Simulation summary

r²SCAN gives rhombohedral Ga₄Al₃PAs₆ (R3m) (in the In₄Al₃PAs₆ lattice) (remark: without LO-TO splitting) a highest-frequency Γ mode without LO–TO splitting of 364 1/cm.
r²SCAN gives AgTaO3 (R-3) a calculated min. direct gap of 2.753 eV.
BEEF-vdW gives MgSbO2F (P21/m) (+1% uniaxial strain along [001]) a volume per atom of 14.4 Å³ per atom.
r²SCAN predicts that tetragonal ordered NaKS₀.₅Se₀.₅ (P4mm) has an electron band mass of 0.30 m_e.